DFT results

ωB97M-V//ωB97X-D3(BJ) predicts that gaseous NbF5(PMe3) (name: pentafluoro(trimethylphosphine)niobium) has a P 3p share of the orbital emptied by vertical ionization of 49 %, a F 2p share of the orbital emptied by vertical ionization of 12 %, a C 2p share of the orbital emptied by vertical ionization of 11 %, a H 1s share of the orbital emptied by vertical ionization of 9 %, a Nb 4d share of the orbital emptied by vertical ionization of 7 % and a P 3s share of the orbital emptied by vertical ionization of 6 %.